First-principles data

| Formula | Space group | Case | Method | Remark | Result |
|---|---|---|---|---|---|
| ε-tricopper antimonide | Pmmn | - | PBE | - | DOS within ~0.2 eV of E$_{F}$ 0.321 states/eV per atom |
| MoWSi$_{4}$ (100) | C2/m | d$_{slab}$ = 7.8 Å | PBE | - | DOS within ~0.2 eV of E$_{F}$ 0.541 states/eV per atom |
| W2CSi | P-6m2 | (11-20) surface, 8.9 Å film | PBEsol | - | DOS within ~0.2 eV of E$_{F}$ 0.410 states/eV per atom |
| alpha-PdBi$_{2}$ | C2/m | - | r2SCAN | - | DOS within ~0.2 eV of E$_{F}$ 0.365 states/eV per atom |
| ZrTiSn2 | Pmn21 | (100) surface, 8.5 Å film | PBEsol | - | DOS within ~0.2 eV of E$_{F}$ 0.846 states/eV per atom |
| B31 manganese phosphide (001) | - | d$_{slab}$ = 5.8 Å | LDA | - | DOS within ~0.2 eV of E$_{F}$ 0.865 states/eV per atom; DOS spin polarization near E$_{F}$ -24.64 %; highest spin moment of any atom 2.222 μ_B |
| Co3Mn | Pm-3m | (111) surface, 3.9 Å film | PBEsol | doubtful | DOS within ~0.2 eV of E$_{F}$ 2.154 states/eV per atom |
| TaNb2 | Fmmm | (001) surface, 7.0 Å film | PBE | - | DOS within ~0.2 eV of E$_{F}$ 1.218 states/eV per atom |
| AgLi (10-10) | R-3m | d$_{slab}$ = 4.2 Å | PBEsol | - | DOS within ~0.2 eV of E$_{F}$ 0.403 states/eV per atom |
| ZrSi2 | Cmcm | (001) surface, 7.4 Å film | LDA | - | DOS within ~0.2 eV of E$_{F}$ 0.407 states/eV per atom |
| Mn3Ir | - | (0001) film, about 8 Å thick, with Mg for the outermost Mn | PBE | - | DOS within ~0.2 eV of E$_{F}$ 0.939 states/eV per atom |
| CuPbO2 | P4mm | sheet, 1 layer | rev-vdW-DF2 | - | DOS within ~0.2 eV of E$_{F}$ 0.239 states/eV per atom |
| BaIn4 | - | (100) film, about 7 Å thick, with Li for the outermost In | PBE | doubtful | DOS within ~0.2 eV of E$_{F}$ 0.668 states/eV per atom |
| Zr2SiGe | P21/m | (010) surface, 3.9 Å film | rev-vdW-DF2 | - | DOS within ~0.2 eV of E$_{F}$ 0.715 states/eV per atom |
| MoWNb$_{2}$ (010) | Cmmm | d$_{slab}$ = 4.5 Å | LDA | - | DOS within ~0.2 eV of E$_{F}$ 1.059 states/eV per atom |
| nickel monosilicide (001) | Pmmn | d$_{slab}$ = 18.7 Å | RPBE | - | DOS within ~0.2 eV of E$_{F}$ 0.391 states/eV per atom |
| NiW$_{3}$ | Pm-3m | - | PBEsol | - | DOS within ~0.2 eV of E$_{F}$ 0.802 states/eV per atom; average Fermi velocity 4.858 10⁵ m/s |
| CaPd2Ge2 | I4/mmm | (100) surface, 4.4 Å film | PBE | - | DOS within ~0.2 eV of E$_{F}$ 0.735 states/eV per atom |
| β-MoB | Cmcm | (001) surface, 7.7 Å film | LDA | - | DOS within ~0.2 eV of E$_{F}$ 0.674 states/eV per atom |
| Cu3Au-type CdPt$_{3}$ (111) | - | d$_{slab}$ = 6.9 Å | r2SCAN | - | DOS within ~0.2 eV of E$_{F}$ 0.927 states/eV per atom |
| MoGeSi (100) | Pnma | d$_{slab}$ = 6.2 Å | PBE | - | DOS within ~0.2 eV of E$_{F}$ 0.577 states/eV per atom |
| NiTiSi$_{2}$ | - | thin (100)-oriented layer, thickness: approx. 8 Å, indexing: ordered cell | RPBE | - | DOS within ~0.2 eV of E$_{F}$ 0.469 states/eV per atom |
| BiNbCl | P3m1 | two-dimensional crystal, N = 3 layers | rev-vdW-DF2 | - | DOS within ~0.2 eV of E$_{F}$ 0.588 states/eV per atom |
| InNa$_{3}$ (100) | I4/mmm | d$_{slab}$ = 4.8 Å | PBEsol | doubtful | DOS within ~0.2 eV of E$_{F}$ 0.682 states/eV per atom |